Simulation summary

wurtzite AlN, Au on the Al site
functional: HSE06 hybrid DFT
zero-phonon line for electron capture in charge state -1: 2.84 eV
Franck–Condon shift for electron capture at charge -1: 0.72 eV
average phonon energy for electron capture in charge state -1: 74 meV
lower-bound estimate of the Huang–Rhys parameter S for electron trapping in charge state -1: 9.7
classical activation energy for non-radiative electron capture by a centre of charge -1: 1.57 eV
peak emission energy E_em for electron capture at charge -1 (if radiative): 2.12 eV

amorphous InGaZnO_x (In/Ga/Zn molar ratio 4/1/1), O atom (bonded to 3 In and 1 Zn; 2.80 Å from the defect) at an O vacancy (charge +2; the missing O was bonded to 3 In and 1 Zn; nearest metals In at 2.3 Å, In at 2.4 Å, In at 2.4 Å, Zn at 2.7 Å and Ga at 3.6 Å)
functional: LAK on r²SCAN geometries
remark: such values missed their lab check; a learned potential made the glass; includes a lasting rearrangement of the glass
¹⁷O quadrupolar coupling constant C_Q: -3.70 MHz

freestanding (211)-oriented antipolar Pbca HfO2 thin film with a thickness of 4 cation layers, indexed on a 10.0 × 5.2 × 5.0 Å cell, bare
functional: r²SCAN+rVV10
remark: not checked against measurements
cation-plane spacing d(1–2), numbered from the outermost plane, mean of top and bottom: 2.942 Å
cation-plane spacing d(2–3), numbered from the outermost plane, mean of top and bottom: 2.940 Å

Ni vacancy on Ni/Si-terminated fluorite NiSi2(331), ideal cut, lowest-energy termination
functional: r2SCAN meta-GGA
remark: this method missed its lab check on pure metals' adatoms; its lowest form is Si vacancy plus Si on Ni's site; a lower path may exist; this ideal face wouldn't be stable in equilibrium
E_m (∥ [-110]): 1.60 eV
relative saddle energy (path ∥ [-110], unreconstructed defect taken as zero): 1.31 eV

a-InZnO (In:Zn = 1:1), Zn atom (bonded to 4 O; 2.51 Å from the defect) at an O vacancy holding one H (charge +1; as H on metal; the missing O was bonded to 3 In and 1 Zn; nearest metals In at 2.0 Å, In at 2.3 Å, In at 2.5 Å, Zn at 2.6 Å and Zn at 2.6 Å)
functional: r2SCAN meta-GGA
remark: not checked against measurements; a learned potential made the glass; without the cell's charged background, about 0.2 eV higher per unit of positive charge; with the core hole its sign may differ
Zn 1s binding energy shift in the initial-state approximation, relative to the Zn mean in the pristine film: 0.30 eV
initial-state contribution to the Zn 1s binding energy shift, referenced to the same atom with no defect present: 0.20 eV

diamond cubic Si, Mg at a substitutional site, charge -1, spin 1/2, about C3v symmetry, nucleus: Si with 4 Si at 2.35 to 2.36 Å, 5.77 Å from the atom with the most spin, mean of 3 alike
functional: HSE06 hybrid DFT
remark: the isotropic part lacks core polarization
eigenvalue of A(²⁹Si) closest to zero: -6.58 MHz
²⁹Si principal hyperfine coupling constant (intermediate in magnitude): -6.98 MHz
²⁹Si HF tensor principal value A_ii (largest in magnitude): -13.1 MHz

Ta(NH2)F5* → Ta(NH)F5* + H* on the N-terminated ε-TaN(10-11) surface
functional: optB88-vdW//rev-vdW-DF2
remark: the same calculation in rev-vdW-DF2 missed its lab check; a bond is so stretched that an adsorbate may be little more than its pieces; the barrier may be far too high, as the path may not begin at the reactant's lowest pose; further bonds break past the saddle
barrier height from the adsorbed reactant to the transition state: 1.75 eV

β-Ga2O3 (C2/m) with 8.33% Mo occupancy of the Ga sublattice (N_Mo = 3.2×10²¹ cm⁻³), periodic array of neutral dopants, site beside 6 O, at the undoped r2SCAN lattice, no spin-orbit coupling
functional: HSE06 on r²SCAN geometries
remark: not checked against measurements
rms electron–defect scattering matrix element of the dopant multiplied by supercell volume Ω, for q = 0.87 Å⁻¹ at 1.74 eV from the conduction band edge: 23 eV Å³

bare Mo(110) versus amorphous Si3N4 with surface densities of 4.3 nm⁻² NH2 and 4.3 nm⁻² NH, initial uptake of MoO2Cl2 after the inhibitor benzenethiol (100 Pa; a full layer wherever it stays), precursor at 10 Pa
functional: transition-state theory on r²SCAN+rVV10 (no better than guessing on published processes)
remark: this method missed its lab check on sticking probabilities; first steps on ideal surfaces, not a film's selectivity; one patch of a glass that a learned potential made; the slab has a lower form; this approach missed its lab check on selectivity; uptake on Mo(110) may be too high
orders of magnitude by which uptake on Mo(110) is faster than on Si3N4 at 550 °C: 9.2

gas-phase reaction MoOF4 + Si(OSiH3)3 → MoOF3 + SiF(OSiH3)3, second reactant: a molecular model of an E′ centre, which is a threefold Si with an unpaired electron; surface modeled: silica
functional: ωB97M-V//ωB97X-D3(BJ)
remark: not checked against measurements
enthalpy change of the reaction at 298 K: -276.8 kJ/mol
Δ_rG(100 °C, 1 bar): -279.9 kJ/mol
Δ_rG(200 °C, 1 bar): -280.9 kJ/mol
Δ_rG(300 °C, 1 bar): -281.9 kJ/mol
Δ_rG(400 °C, 1 bar): -283.0 kJ/mol

electron-impact ion-pair formation from gas-phase BCl(NH3) giving B(NH3)⁺ and Cl⁻
functional: PBE0-D3(BJ)//ωB97X-D3(BJ)
remark: not checked against measurements
thermochemical threshold at 0 K: 7.45 eV

adsorbate-free W(110) surface, ordered monolayer of the carboxylic acid C9H18O2 (R-COOH → RCOO* + ½ H2, R = octyl), 4.04 molecules per nm², 2 per cell
functional: r²SCAN+rVV10 on rev-vdW-DF2 geometries
remark: this kind of calculation missed its lab check; such changes were mostly too negative; a carboxylate has bent over, and binds through its carbon too
ΔWF upon coating: -1.68 eV